| Formula | System | Theory | Surface energy [J/m²] | experimental value |
|---|---|---|---|---|
| stishovite (SiO₂) | (100) face, 4.2 Å film | SevenNet-l3i5 (machine-learned potential) | 0.99 | SiO2 (amorphous): mean surface energy 0.259 J/m² (296 K, surface enthalpy, dried precipitated silica gel, heat of solution calorimetry) |